CoPdAg2In (space group P3m1) by TASK => N(E) within ~0.2 eV of E_F 0.483 states/eV per atom, spin polarization ratio near the Fermi energy -30.47 %, maximum atom-resolved spin moment 2.206 Bohr magnetons
V₆AlZn (space group Pm3̄) by r2SCAN+rVV10 => N(E) within ~0.2 eV of E_F 1.737 states/eV per atom
Ti₂As (space group P6̄2m) by r²SCAN (remark: doubtful: the average over energy may be far from the value at the Fermi level itself, and can even change the other way) => N(E) within ~0.2 eV of E_F 1.135 states/eV per atom
YZn2Ga2 (space group I4/mmm), at 3 GPa by r2SCAN+SOC => N(E) within ~0.2 eV of E_F 0.226 states/eV per atom
Al₅SbAs₄ (space group Immm) by HSE => N(E) within ~0.2 eV of E_F 0.256 states/eV per atom
Zn₃InSnSe₂ (space group R3̄m), on the lattice of Ni3InSnSe2 by GGA-PBEsol => N(E) within ~0.2 eV of E_F 0.175 states/eV per atom
NbSiC (space group P4/nmm) by optB86b-vdW => N(E) within ~0.2 eV of E_F 0.485 states/eV per atom
Na2NiO2 (space group R-3m) by GGA-PBEsol => N(E) within ~0.2 eV of E_F 0.435 states/eV per atom, spin polarization ratio near the Fermi energy 75.69 %, maximum atom-resolved spin moment 1.011 Bohr magnetons
ScRhNiCu (space group F4̄3m) by HISS => N(E) within ~0.2 eV of E_F 0.225 states/eV per atom, Fermi-surface average of v_F 8.157 10⁵ m/s
B1 zirconium carbide, -3% biaxial strain in the (110) plane by MS-PBEl => N(E) within ~0.2 eV of E_F 0.139 states/eV per atom, total energy per atom referenced to zero strain 39.64 meV per atom, average in-plane normal stress (+ tensile, − compressive) -16.63 GPa
W₈Hg (space group I4/mmm) by BLYP => N(E) within ~0.2 eV of E_F 0.767 states/eV per atom
ScIrPdIn (space group I4̄m2) by HSE => N(E) within ~0.2 eV of E_F 0.276 states/eV per atom, Fermi-surface average of v_F 7.582 10⁵ m/s
W₂GaC (space group P6₃/mmc), at 4.5 GPa by AM05 => N(E) within ~0.2 eV of E_F 0.510 states/eV per atom
NbNiCo₄ (space group F4̄3m) by LDA (VWN) => N(E) within ~0.2 eV of E_F 1.789 states/eV per atom, spin polarization ratio near the Fermi energy -64.12 %, maximum atom-resolved spin moment 0.890 Bohr magnetons
VMnCd (space group I4mm) by LAK => N(E) within ~0.2 eV of E_F 0.420 states/eV per atom, Fermi-surface average of v_F 2.156 10⁵ m/s
Mg₃Sc₄Hf (space group P4/mmm) by r2SCAN+rVV10+SOC => N(E) within ~0.2 eV of E_F 0.926 states/eV per atom
CoAg₂SnTe₄ (space group I4̄2m) by GGA-PBEsol (remark: not the ground state) => N(E) within ~0.2 eV of E_F 0.661 states/eV per atom, spin polarization ratio near the Fermi energy -25.36 %, maximum atom-resolved spin moment 1.350 Bohr magnetons
LiHfCu₄ (space group F4̄3m) by LAK => N(E) within ~0.2 eV of E_F 0.523 states/eV per atom
TaRu₃RhAl₃ (space group Amm2) by GGA-PBEsol => N(E) within ~0.2 eV of E_F 0.302 states/eV per atom, shear modulus (VRH average) 122.3 GPa, VRH-averaged elastic modulus E 312.9 GPa, isotropic Poisson ratio (VRH) 0.280, longitudinal wave velocity of the polycrystalline aggregate 6.298 km/s, transverse sound velocity v_t of the polycrystalline aggregate 3.484 km/s
In2Al2N3P (space group Pmm2) by TM => N(E) within ~0.2 eV of E_F 0.081 states/eV per atom
YAg₂Ga₂ (space group I4/mmm) by r²SCAN => N(E) within ~0.2 eV of E_F 0.477 states/eV per atom
CuZnBi (space group F4̄3m) by optB88-vdW => N(E) within ~0.2 eV of E_F 0.364 states/eV per atom, Fermi-surface average of v_F 10.08 10⁵ m/s
HfTi₃Zn₂ (space group P4mm), on the lattice of HfTi3Cu2 by r2SCAN+SOC => N(E) within ~0.2 eV of E_F 0.850 states/eV per atom
Ti5Ru4Al (space group P4/mmm) by r²SCAN => N(E) within ~0.2 eV of E_F 0.483 states/eV per atom